[r²SCAN] Zr₄CoBi₂ (No. 140): colour CIELAB (L*) = 76, colour CIELAB (a*) = -2, colour CIELAB (b*) = 5, colour CIELAB (C*) = 5
[r²SCAN] AcWN3 (R3c): quadrupole coupling size (N) = 0.560 MHz, highest NQR line (N) = 0.497 MHz